Simulation summary

- Pd₃Au₈ (C2/m), Hg incorporated on the Au sublattice (HgAu) (site 3 of 4), 1/24 substitution: r²SCAN+SOC average DOS within approximately ±0.4 eV of the Fermi level 0.311 states/eV per atom